| Formula | Space group | Case | Functional | Electronic DOS in a window of about ±0.2 eV centered on the Fermi energy [states/eV per atom] |
|---|---|---|---|---|
| rhombohedral Pd3TeSe5 | R3 | lattice parameters set to Pt3TeSe5 values | r2SCAN+D3(BJ) | 0.372 |
| tetragonal Sc5HfLi4 intermetallic | P4/mmm | lattice parameters set to Sc5HfCu4 values | vdW-DF-cx | 1.313 |
| orthorhombic NiAg5 intermetallic | Cmmm | lattice parameters set to PdAg5 values | DFT-r2SCAN | 0.366 |
| monoclinic iridium lead telluride IrPbTe4 | P2/m | - | DFT-r2SCAN | 0.417 |
| orthorhombic IrRhMo4WTa | Pmm2 | - | WC | 1.148 |
| trigonal SnNbS2Se2 | P-3m1 | under biaxial strain of +0.5% in the (0001) plane | DFT-r2SCAN | 0.364 |
| ScPt2Au | P4/mmm | - | DFT-HSE06 | 0.075 |
| Cu8Ga | I4/mmm | +1% uniaxial strain along [001] | WC | 0.320 |